First-principles data

When PbHF5 [C2/c, No. 15] is calculated with r2SCAN+rVV10, the 2p-projected electron count per F site in the occupied bands is 5.5 and the mean energy of the filled fluorine 2p states measured from the valence band edge is -1.39 eV.
We ran r2SCAN on Sr2MgUO6 [P21/c] and found that its 6d-projected electron count per U site in the occupied bands is 1.8, its mean energy of the filled uranium 6d states measured from the valence band edge is -2.96 eV, its 5f-projected electron count per U site in the occupied bands is 2.5, its mean energy of the filled uranium 5f states measured from the valence band edge is -1.69 eV, its 2p-projected electron count per O site in the occupied bands is 4.9 and its mean energy of the filled oxygen 2p states measured from the valence band edge is -1.79 eV.
We ran r2SCAN+U on RuPtCoO6 [P-31c, No. 163] and found that its 3d-projected electron count per Co site in the occupied bands is 7.1, its centroid of the occupied Co 3d PDOS (EF = 0) is -3.02 eV, its 5d-projected electron count per Pt site in the occupied bands is 7.4, its centroid of the occupied Pt 5d PDOS (EF = 0) is -4.43 eV, its 4d-projected electron count per Ru site in the occupied bands is 5.6 and its centroid of the occupied Ru 4d PDOS (EF = 0) is -4.19 eV.
When NiN2S2 [C2/m] is calculated with r2SCAN+rVV10, the 3d-projected electron count per Ni site in the occupied bands is 8.4, the mean energy of the filled nickel 3d states measured from the valence band edge is -3.03 eV, the 2p-projected electron count per N site in the occupied bands is 3.0, the mean energy of the filled nitrogen 2p states measured from the valence band edge is -6.46 eV, the 3p-projected electron count per S site in the occupied bands is 4.3 and the mean energy of the filled sulfur 3p states measured from the valence band edge is -3.28 eV.
When Ru4TiHf5 [P4/mmm, No. 123] is calculated with r2SCAN, the 5d-projected electron count per Hf site in the occupied bands is 2.9, the centroid of the occupied Hf 5d PDOS (EF = 0) is -2.63 eV, the 3d-projected electron count per Ti site in the occupied bands is 2.9, the centroid of the occupied Ti 3d PDOS (EF = 0) is -1.06 eV, the 4d-projected electron count per Ru site in the occupied bands is 7.4 and the centroid of the occupied Ru 4d PDOS (EF = 0) is -2.79 eV.
When Ti2As [Pnma, No. 62] is calculated with r2SCAN, the 3d-projected electron count per Ti site in the occupied bands is 3.1, the centroid of the occupied Ti 3d PDOS (EF = 0) is -1.48 eV, the 4s-projected electron count per As site in the occupied bands is 1.5, the centroid of the occupied As 4s PDOS (EF = 0) is -11.95 eV, the 4p-projected electron count per As site in the occupied bands is 3.9 and the centroid of the occupied As 4p PDOS (EF = 0) is -4.12 eV.
We ran r2SCAN on K4Ti2PO4F9 [P2_1/c, No. 14] and found that its 3p-projected electron count per K site in the occupied bands is 6.0, its mean energy of the filled potassium 3p states measured from the valence band edge is -10.54 eV, its 3d-projected electron count per Ti site in the occupied bands is 1.8, its mean energy of the filled titanium 3d states measured from the valence band edge is -3.92 eV, its 3p-projected electron count per P site in the occupied bands is 1.0 and its mean energy of the filled phosphorus 3p states measured from the valence band edge is -4.52 eV.
We ran r2SCAN on MoBi2O6 [Pca2_1, No. 29] and found that its 2p-projected electron count per O site in the occupied bands is 4.9 and its mean energy of the filled oxygen 2p states measured from the valence band edge is -2.64 eV.